According to r²SCAN, Ca3La2Rh2 (C2/m) has a shear elastic modulus of 17.3 GPa, an E-modulus of 43.8 GPa, a Poisson's coefficient ν of 0.27, a D_calc of 4.71 g/cm3, a B of 30.6 GPa and an A^U of 0.26. At the r²SCAN level, Ba5NbN4F2 (Amm2) shows a shear elastic modulus of 22.3 GPa, an E-modulus of 59.4 GPa, a Poisson's coefficient ν of 0.33, a D_calc of 5.54 g/cm3, a B of 59.0 GPa and an A^U of 0.52. At the r²SCAN level, ScRh3B (Pm-3m) shows a shear elastic modulus of 104 GPa, an E-modulus of 268 GPa, a Poisson's coefficient ν of 0.29, a D_calc of 8.84 g/cm3, a B of 214 GPa and an A^U of 0.54. According to r²SCAN, LaP5 (P2_1/m) has a shear elastic modulus of 26.0 GPa, an E-modulus of 64.0 GPa, a Poisson's coefficient ν of 0.23, a D_calc of 3.71 g/cm3, a B of 21.4 GPa and an A^U of 6.0. According to r²SCAN, MgB12C2 (Imma) has a shear elastic modulus of 227 GPa, an E-modulus of 514 GPa, a Poisson's coefficient ν of 0.13, a D_calc of 2.72 g/cm3, a B of 234 GPa and an A^U of 0.20. At the r²SCAN level, Ba2PtCu6Ga (R-3m) shows a shear elastic modulus of 20.7 GPa, an E-modulus of 56.9 GPa, a Poisson's coefficient ν of 0.37, a D_calc of 7.72 g/cm3, a B of 74.2 GPa and an A^U of 4.2. At the r²SCAN level, TiRh4In3 (I4/mmm) shows a shear elastic modulus of 72.0 GPa, an E-modulus of 191 GPa, a Poisson's coefficient ν of 0.32, a D_calc of 10.4 g/cm3, a B of 181 GPa and an A^U of 0.77. At the r²SCAN level, NaLa(CO3)2 (Pmc21) shows a shear elastic modulus of 33.5 GPa, an E-modulus of 87.8 GPa, a Poisson's coefficient ν of 0.31, a D_calc of 3.91 g/cm3, a B of 75.8 GPa and an A^U of 0.64.